Computed values

| compound | symmetry | system | method | remark | result |
|---|---|---|---|---|---|
| Mo monomer on Al(111) with a quarter of the first-layer atoms replaced by Pb | - | - | r²SCAN+rVV10 | functionals disagree on its spin; the added element's arrangement is assumed | dTS(ad–Al), shortest, lowest-barrier hop 2.33 Å; height above the topmost atom of the clean surface at the saddle point of the lowest-barrier hop 0.25 Å; magnitude of the Hirshfeld atomic spin population N↑ − N↓ of the adatom at the easiest hop's saddle point 1.39 Bohr magnetons |
| single interstitial Zn atom in a-Ru50Ti50 | - | relaxation started from the biggest holes in the network, averaged over sites | RPBE on r²SCAN geometries | not checked against measurements; a learned potential made the glass | insertion energy relative to bulk Zn 0.25 eV |
| Si–O scission in SiO2 by F⁻(aq) with NH4⁺(aq) (cluster model: Si(OSiH3)3-OSiH3) | - | with 3 extra water molecules treated explicitly, 1 mol L⁻¹ preassembled etchant, via an associative pathway | ωB97M-V/C-PCM//B3LYP-D4 | this method missed its lab check | ΔG‡ at 25 °C (maximum rise in G from the reactants or any prior minimum) 83.5 kJ mol⁻¹; log₁₀(k_TST/s⁻¹) per bond (25 °C, [preassociated etchant] = 1 M) -1.8 |
| hexagonal GaN | - | pair made of a Zn-on-Ga substitution and an Al-on-Ga substitution, charge 0, spin 1/2, about C1 symmetry, nucleus: N with 3 Ga at 1.91 to 1.95 Å and 1 Zn at 1.98 Å, 3.34 Å from the atom with the most spin | r²SCAN on HSE06 geometries | - | integrated spin magnetization in the atom's Voronoi volume 0.051 electrons |
| amorphous Ga-Zn-O with Ga:Zn = 5:1 | - | Zn atom (bonded to 4 O; 2.94 Å from the defect) at an O vacancy holding two H (charge 0; as two H on metals; the missing O was bonded to 3 Ga; nearest metals Ga at 1.7 Å, Ga at 1.9 Å, Ga at 2.0 Å, Ga at 3.2 Å and Zn at 3.2 Å) | HSE06 on r²SCAN geometries | such values missed their lab check; a learned potential made the glass; includes a lasting rearrangement of the glass | QCC C_Q for Zn-67 -13.6 MHz |
| amorphous In-Ga-Zn-O (In:Ga:Zn = 3:1:1) | - | O atom (bonded to 3 In; 2.86 Å from the defect) at interstitial H (charge -1; as H on metal; nearest metals Ga at 1.8 Å, In at 1.9 Å, Zn at 3.0 Å, In at 3.4 Å and In at 3.4 Å) | r2SCAN meta-GGA | not checked against measurements; a learned potential made the glass; usually not the lowest form at this charge; without the cell's charged background, about 0.2 eV higher per unit of positive charge; with the core hole its sign may differ | initial-state ΔBE(O 1s) vs. the O mean in the defect-free film -0.70 eV; O 1s binding energy shift without final-state effects, relative to the same atom in the absence of the defect 0.04 eV |
| C | Fd-3m | Na on C's site, charge -1, spin 1, about C2v symmetry | HSE06 hybrid DFT | - | total carbon spin population 1.90 electrons; total sodium spin population 0.10 electrons |
| Al-Sb bond breaking by HF(aq) in AlSb modeled as an AlCl2(H2O)-SbH2 cluster | - | 3 additional explicit waters, etchant concentration 1 mol/L, via initial coordination of the entering group to the metal | B3LYP-D4/C-PCM | this method missed its lab check; the metal has fewer neighbors than in many solids, so may react far more easily than its film; the metal may hold too few waters; ωB97M-V's barriers on metals are below measured ones | increase in Gibbs energy at 25 °C across the pair of points setting the barrier in ωB97M-V 65.5 kJ mol⁻¹ |